Computed values

| Compound | Symmetry | Method | Remark | Result | measured |
|---|---|---|---|---|---|
| trigonal ZrNi2P2 | P-3m1 | r2SCAN meta-GGA | - | D_calc 6.282 g/cm^3; mean nearest-neighbour (NN) spacing 2.305 Å; length of lattice vector a 3.690 Å; cell parameter along the c axis 6.064 Å; mean distance d_avg of the 6 nearest atoms from the Zr site 2.675 Å | - |
| tetragonal VTa2Mo | P4/mmm | GGA-PBEsol | - | D_calc 13.34 g/cm^3; mean nearest-neighbour (NN) spacing 2.736 Å; length of lattice vector a 3.165 Å; cell parameter along the c axis 6.324 Å; mean distance d_avg of the 14 nearest atoms from the V site 2.917 Å | - |
| CdHg2S3 | P3m1 | r2SCAN meta-GGA | - | D_calc 6.537 g/cm^3; mean nearest-neighbour (NN) spacing 2.557 Å; length of lattice vector a 4.183 Å; cell parameter along the c axis 10.22 Å; mean distance d_avg of the 4 nearest atoms from the S site 2.560 Å | - |
| monoclinic Pb9Te2Se | C2/m | r2SCAN meta-GGA | - | D_calc 9.319 g/cm^3; mean nearest-neighbour (NN) spacing 3.099 Å; length of lattice vector a 7.348 Å; lattice constant b 12.46 Å; cell parameter along the c axis 8.838 Å; angle between the a and c axes of the conventional cell 104.5 degrees | - |
| rhombohedral ordered ZnSe0.25Te0.75 | R3m | r2SCAN meta-GGA | - | D_calc 5.542 g/cm^3; mean nearest-neighbour (NN) spacing 2.572 Å; length of lattice vector a 4.250 Å; cell parameter along the c axis 41.56 Å; mean distance d_avg of the 4 nearest atoms from the Zn site 2.602 Å | - |
| rhombohedral KTaO3 | R-3 | GGA-PBEsol | - | D_calc 5.880 g/cm^3; mean nearest-neighbour (NN) spacing 2.079 Å; length of lattice vector a 5.438 Å; cell parameter along the c axis 17.73 Å; smallest separation between any tantalum atom and another atom 1.942 Å | KTaO3 (cubic perovskite, Pm-3m): density = 7.012 g/cm³ |
| NaIn3Sb2Te2 | P-4m2 | r2SCAN meta-GGA | - | D_calc 4.865 g/cm^3; mean nearest-neighbour (NN) spacing 2.860 Å; length of lattice vector a 4.609 Å; cell parameter along the c axis 13.92 Å; mean distance d_avg of the 4 nearest atoms from the Na site 3.067 Å | - |
| NbFe2 | I4/mmm | GGA-PBEsol | - | D_calc 8.644 g/cm^3; mean nearest-neighbour (NN) spacing 2.546 Å; length of lattice vector a 3.033 Å; cell parameter along the c axis 8.544 Å; mean distance d_avg of the 12 nearest atoms from the Fe site 2.692 Å | - |
| rhombohedral ordered Hg0.5Zn0.5Se | R3m | r2SCAN meta-GGA | - | D_calc 6.777 g/cm^3; mean nearest-neighbour (NN) spacing 2.509 Å; length of lattice vector a 4.171 Å; cell parameter along the c axis 20.68 Å; mean distance d_avg of the 4 nearest atoms from the Se site 2.569 Å | - |
| rhombohedral ordered MnS0.25Te0.75 | R3m | r2SCAN meta-GGA | not the ground state | D_calc 4.434 g/cm^3; mean nearest-neighbour (NN) spacing 2.634 Å; length of lattice vector a 4.368 Å; cell parameter along the c axis 43.15 Å; mean distance d_avg of the 4 nearest atoms from the Mn site 2.688 Å | - |
| hexagonal ZrNi2In3 | P6/mmm | r2SCAN meta-GGA | - | D_calc 8.334 g/cm^3; mean nearest-neighbour (NN) spacing 2.706 Å; length of lattice vector a 5.575 Å; cell parameter along the c axis 4.093 Å; mean distance d_avg of the 8 nearest atoms from the In site 2.696 Å | - |
| orthorhombic Ca3Cd2 | Immm | GGA-PBEsol | - | D_calc 3.765 g/cm^3; mean nearest-neighbour (NN) spacing 3.089 Å; length of lattice vector a 5.067 Å; lattice constant b 6.813 Å; cell parameter along the c axis 8.817 Å; mean distance d_avg of the 9 nearest atoms from the Cd site 3.275 Å | - |
| monoclinic ordered Hg0.5Zn0.5Se0.5Te0.5 | Cc | GGA-PBEsol | - | D_calc 7.000 g/cm^3; mean nearest-neighbour (NN) spacing 2.548 Å; length of lattice vector a 8.624 Å; lattice constant b 8.621 Å; cell parameter along the c axis 7.378 Å; angle between the a and c axes of the conventional cell 125.2 degrees | - |
| Sn8PbSi | I-4 | r2SCAN meta-GGA | - | D_calc 5.769 g/cm^3; mean nearest-neighbour (NN) spacing 2.741 Å; length of lattice vector a 10.25 Å; cell parameter along the c axis 6.494 Å; mean distance d_avg of the 4 nearest atoms from the Pb site 2.895 Å | - |
| tetragonal TaPd6Sb | P4/mmm | r2SCAN meta-GGA | - | D_calc 12.39 g/cm^3; mean nearest-neighbour (NN) spacing 2.763 Å; length of lattice vector a 5.681 Å; cell parameter along the c axis 3.907 Å; mean distance d_avg of the 12 nearest atoms from the Ta site 2.777 Å | - |
| trigonal Hf3MoAl2 | P-3m1 | r2SCAN meta-GGA | - | D_calc 10.27 g/cm^3; mean nearest-neighbour (NN) spacing 2.823 Å; length of lattice vector a 4.703 Å; cell parameter along the c axis 5.786 Å; mean distance d_avg of the 14 nearest atoms from the Mo site 3.044 Å | - |